Calculated properties

zirconium dioxide (P4_2/nmc, #137), Te_Zr defect, 1 out of 8 by PBEsol → substitution energy 8.05 eV
C15 Cr2Nb, Sn_Cr defect, 1 out of 16 by r2SCAN → substitution energy 0.11 eV